Simulation summary

crystal & system & method & remark & charge state stable throughout the bandgap of single-layer MoS$_{2}$ [e] \\
\hline
Si-backed O dangling bond with its O replaced by Cl, near the amorphous-SiO$_{2}$/monolayer-MoS$_{2}$ interface & at a depth of 1.5 Å in amorphous SiO$_{2}$ from interface 1 & HSE06+D3(BJ) & one site in one model; shallow levels aren't counted & 0.00 \\
H interstitial near the amorphous Al$_{2}$O$_{3}$/monolayer MoS$_{2}$ interface & d = 0.4 Å from interface 1 into a-Al$_{2}$O$_{3}$, bonding: 1 O (q = +1), 1 S (q = -1) & HISS & one site in one model; shallow levels aren't counted & 1 \\
an O vacancy with added Cl near the interface of amorphous HfO2 on monolayer MoS2 & 1.1 Å into the amorphous HfO2 from interface 1 & r2SCAN+rVV10 & one site in one model; shallow levels aren't counted & 1 \\